Simulation summary

crystal & system & theory & interatomic distance between bonded Mo and F atoms [Å] \\
\hline
gaseous molybdenum hexafluoride (MoF6) & Mo atom (bonded to 6 F), isolated-molecule calculation & r2SCAN+rVV10 & 1.83 \\